r²SCAN+rVV10 run on ordered Cs0.5Li0.5LaTe2 [Cmcm] finished: heat of formation = -1.7 eV atom⁻¹
r²SCAN run on Fe5Ir [Cmmm] finished: heat of formation = -0.1 eV atom⁻¹